DFT results

## P2₁2₁2₁ As₂O₅(101) on a P2₁ Te₂O₅(10-1) substrate
r²SCAN+rVV10 results
ideal work of separation: 0.562 J/m2
shortest distance across the interface: 1.80 Å
interfacial dipole: 0.383 eV

## P42/mnm SnO2(100) on P-3m1 Mg3Sb2(0001), fit 2
r²SCAN+rVV10 with HSE06 band edges results
ΔEv (film relative to the substrate): -3.41 eV
ΔEc (film relative to the substrate): -1.08 eV

## Fm-3m Ar(110) on a P2₁3 RuSi(110) substrate
r²SCAN+rVV10 results
ideal work of separation: 0.123 J/m2
shortest distance across the interface: 3.67 Å
interfacial dipole: -0.236 eV

## P-3m1 Sc₂C(0001) on top of R3m Ga₃PO₇(11-20), lattice match 2
r²SCAN+rVV10 with HSE06 band edges results
remark: this method failed a lab check: a barrier's change between two metals on one substrate
n-type barrier height: 0.505 eV
p-type barrier height: 4.96 eV

## P4/nmm Ta₂Se(001) on an I4/mmm TaNi₂(001) substrate
r²SCAN+rVV10 results
ideal work of separation: 1.41 J/m2
shortest distance across the interface: 2.21 Å
contact potential difference (CPD): -1.21 eV

## I4/mcm CuAl₂(101) on a P2₁/m HfSe₃(101) substrate
r²SCAN+rVV10 results
shortest distance across the interface: 2.34 Å
interfacial dipole: -0.808 eV

## P42/n Hf3Ge(110) on C2/c NdNbO4(010)
r²SCAN+rVV10 results
remark: this method failed a lab check: work of separation
ideal work of separation: 2.40 J/m2

## Pnma MgB₄(001) on a C2/m MnPS₃(001) substrate
r²SCAN+rVV10 results
ideal work of separation: 0.719 J/m2
shortest distance across the interface: 1.92 Å
interfacial dipole: -0.557 eV